* Zr3Te2S (space group R32), neutral Zr interstitial, 24-atom cell, from the pure elements: PBEsol (remark: doubtful: it includes the strain energy of another functional's geometry) ΔEf 3.19 eV
* LaYO₃ (space group P2/m), neutral V_La, 30-atom cell, from the pure elements: PBEsol ΔEf 11.17 eV
* Pt₂AgZn (space group Pmmm), neutral Zn_Pt, under +1% of biaxial strain in the (100) plane ({100} on the underlying tetragonal axes), 32-atom cell, from the pure elements: PBEsol ΔEf -0.47 eV
* MgZn₂O₃ (space group P3m1), neutral V_O (site 5 of 6), 36-atom cell, from the pure elements: SevenNet-l3i5 (machine-learned potential) ΔEf 4.01 eV
* IrCo₃Si₄ (space group R3), neutral Si_Ir, 32-atom cell, from the pure elements: PBE ΔEf 3.51 eV
* spinel MgGa₂O₄ (space group Fd3̄m), neutral Ga_Mg, 28-atom cell, from the pure elements: PET-OMAD-S (machine-learned potential) ΔEf 3.01 eV
* TaNbMoP₃ (space group P3m1), neutral Oᵢ, under +1% of biaxial strain in the (0001) plane, 24-atom cell, from the pure elements: PBEsol ΔEf 0.79 eV
* Cr3Si-type Mo₃Os, neutral V_Os, 32-atom cell, Mo-rich: r2SCAN ΔEf 3.37 eV
* Rb₂IrF₆ (space group P3̄m1), neutral V_F, 27-atom cell, from the pure elements: PBE ΔEf 3.83 eV
* graphite (C) (space group P6₃/mmc), neutral Hᵢ, 36-atom cell, from the pure elements: PET-OMat-S (machine-learned potential) (remark: doubtful: it includes the strain energy of another functional's geometry) ΔEf 1.20 eV
* ordered GeS₀.₅Se₀.₅, neutral V_Se in a sheet, 32-atom cell, from the pure elements: PBE ΔEf 1.96 eV
* ordered Zr₀.₂₅Ti₀.₇₅N (space group Pm3̄m), neutral V_Ti, 32-atom cell, from the pure elements: PET-MAD-S 1.6 (machine-learned potential) ΔEf 2.95 eV